| crystal | system | theory | remark | result |
|---|---|---|---|---|
| an O dangling bond (backed by three Hf) near the interface of amorphous HfO2 on monolayer WS2 | 1.9 Å into the amorphous HfO2 from interface 1, Fermi level at the VBM of monolayer WS2, against H2 molecules | HSE06+D3(BJ) | one site in one model; not checked against measurements | E^f (q = 0), H-passivated site as reference 2.98 eV; E^f (q = -1), H-passivated site as reference 2.35 eV |
| DB_N (Si–N–Si site) in the vicinity of the SiO2-on-Si3N4 interface | 6.0 Å into the amorphous Si3N4 from interface 2, Fermi level at the VBM of amorphous Si3N4, against H2 molecules | HISS | one site in one model; not checked against measurements | E^f (q = +1), H-passivated site as reference 2.25 eV; E^f (q = 0), H-passivated site as reference 2.76 eV; E^f (q = -1), H-passivated site as reference 4.66 eV |
| Ga dangling bond (two As and one O neighbours) near the interface of Al2O3 on Ga-terminated GaAs(001) | 0.5 Å into the GaAs from interface 2, the lower cation-terminated (001) face of GaAs against Al2O3, Fermi level at the VBM of GaAs, against H2 molecules | HISS | one site in one model; not checked against measurements | E^f (q = +1), H-passivated site as reference 0.03 eV; E^f (q = 0), H-passivated site as reference 1.07 eV; E^f (q = -1), H-passivated site as reference 2.41 eV |
| O_3≡Si• center near the Si(110)/nitrided SiO2 interface | 6.1 Å into the amorphous SiO2 from interface 1, Fermi level at the VBM of Si, against H2 molecules | HSE06 hybrid DFT | one site in one model; a lower electronic state wasn't relaxed; a little of the charge lies in the stack's own bands; has a partly filled orbital; not checked against measurements | E^f (q = -1), H-passivated site as reference 4.01 eV |
| •N≡Ga3 center near the SiO2 interface with polar Al0.25Ga0.75N surfaces | 1.1 Å into the Al0.25Ga0.75N from interface 2, the N face, (000-1), of Al0.25Ga0.75N against SiO2, Fermi level at the VBM of Al0.25Ga0.75N, against H2 molecules | HSE06 hybrid DFT | one site in one model; not checked against measurements | E^f (q = 0), H-passivated site as reference 2.38 eV; E^f (q = -1), H-passivated site as reference 4.37 eV |
| threefold-coordinated As with a dangling bond, bonded to one As, one Ga and one In, near the interface of Al2O3 on the As-terminated In0.5Ga0.5As(001) surface | 1.3 Å into the In0.5Ga0.5As from interface 2, the lower As-terminated (001) face of In0.5Ga0.5As against Al2O3, Fermi level at the VBM of In0.5Ga0.5As, against H2 molecules | HISS | one site in one model; the defect moves or rebonds away from this site; not checked against measurements | E^f (q = +1), H-passivated site as reference 0.73 eV |
| •N≡Ga3 center near the Si3N4 interface with polar GaN surfaces | 1.1 Å into the GaN from interface 2, the N face, (000-1), of GaN against Si3N4, Fermi level at the VBM of GaN, against H2 molecules | HISS | one site in one model; not checked against measurements | E^f (q = 0), H-passivated site as reference 2.67 eV; E^f (q = -1), H-passivated site as reference 4.48 eV |
| dangling bond on a Ge atom bound to three Si atoms in the vicinity of the unstrained Si0.75Ge0.25(001)–SiO2 interface | 0.6 Å into the Si0.75Ge0.25 from interface 2, Fermi level at the VBM of Si0.75Ge0.25, against H2 molecules | HISS | one site in one model; not checked against measurements | E^f (q = +1), H-passivated site as reference 1.31 eV; E^f (q = 0), H-passivated site as reference 1.10 eV; E^f (q = -1), H-passivated site as reference 1.73 eV |
| an O dangling bond (backed by two Hf) near the interface of amorphous HfO2 on monolayer MoS2 | 1.2 Å into the amorphous HfO2 from interface 1, Fermi level at the VBM of monolayer MoS2, against H2 molecules | HISS | one site in one model; not checked against measurements | E^f (q = 0), H-passivated site as reference 2.85 eV; E^f (q = -1), H-passivated site as reference 3.46 eV |
| a Si dangling bond (backed by three Si) near the interface of Al2O3 on Si(001) | 0.6 Å into the Si from interface 2, the lower (001) face of Si against Al2O3, Fermi level at the VBM of Si, against H2 molecules | HISS | one site in one model; not checked against measurements | E^f (q = +1), H-passivated site as reference 1.14 eV; E^f (q = 0), H-passivated site as reference 1.27 eV; E^f (q = -1), H-passivated site as reference 2.37 eV |
| an O dangling bond (backed by one Al) near the interface of amorphous Al2O3 on monolayer WSe2 | 1.2 Å into the amorphous Al2O3 from interface 2, Fermi level at the VBM of monolayer WSe2, against H2 molecules | HSE06+D3(BJ) | one site in one model; not checked against measurements | E^f (q = 0), H-passivated site as reference 2.96 eV |
| near-interface N dangling bond back-bonded to three Ga atoms in Al2O3/GaN(0001) | 1.3 Å into the GaN from interface 2, the N face, (000-1), of GaN against Al2O3, Fermi level at the VBM of GaN, against H2 molecules | r2SCAN meta-GGA | one site in one model; not checked against measurements | E^f (q = 0), H-passivated site as reference 2.43 eV; E^f (q = -1), H-passivated site as reference 3.25 eV |